First-principles data

MgO (Fm3̄m, No. 225), PKA on the Mg sublattice, bonded to 6 O, 184-atom cell at 0 K, kicked about 3° off [211], 37° from pointing at a bonded neighbour, on a line that passes 1.1 Å from the O atom 3.5 Å ahead, one trajectory after a recoil of 56.3 eV / HSE06 on r2SCAN geometries (remark: not checked against measurements) / maximum potential energy along the trajectory relative to the perfect crystal 40.03 eV
GeSi (F4̄3m, No. 216), PKA on the Ge sublattice, bonded to 4 Si, 144-atom cell at 0 K, kicked about 3° off [111], 68° from pointing at a bonded neighbour, on a line that passes 2.1 Å from the Si atom 4.1 Å ahead, one trajectory after a recoil of 13.1 eV / HSE06 on r2SCAN geometries (remark: not checked against measurements) / maximum potential energy along the trajectory relative to the perfect crystal 10.84 eV
Si3N4, recoiling Si atom, β-Si3N4 structure, bonded to 4 N, 182-atom cell at 0 K, kicked along [0.18 -0.36 0.18 -1], 49° from pointing at a bonded neighbour, on a line that passes 0.8 Å from the Si atom 4.1 Å ahead, one trajectory after a recoil of 67.5 eV / RPBE on r2SCAN geometries (remark: not checked against measurements) / maximum potential energy along the trajectory relative to the perfect crystal 46.22 eV
SiC (P63mc), recoiling C atom, 4H polytype, on one of the polytype's inequivalent sites, bonded to 4 Si, 192-atom cell at 0 K, kicked along [-0.03 -0.97 1 0.8], 57° from pointing at a bonded neighbour, on a line that passes 1.6 Å from the Si atom 4.1 Å ahead, one trajectory after a recoil of 22.6 eV / RPBE on r2SCAN geometries (remark: not checked against measurements) / maximum potential energy along the trajectory relative to the perfect crystal 18.67 eV
Si (Fd3̄m, No. 227), PKA on the Si sublattice, bonded to 4 Si, 144-atom cell at 0 K, kicked along [-1 0.03 0.54], 40° from pointing at a bonded neighbour, on a line that passes 1.1 Å from the Si atom 3.7 Å ahead, one trajectory after a recoil of 24.8 eV / r2SCAN molecular dynamics / E_pot(t = 3.47 fs) − E_pot(perfect crystal) 1.37 eV / E_pot(t = 5.26 fs) − E_pot(perfect crystal) 2.99 eV / E_pot(t = 8.09 fs) − E_pot(perfect crystal) 5.70 eV / E_pot(t = 11.15 fs) − E_pot(perfect crystal) 6.64 eV / E_pot(t = 16.53 fs) − E_pot(perfect crystal) 6.20 eV / E_pot(t = 24.68 fs) − E_pot(perfect crystal) 10.87 eV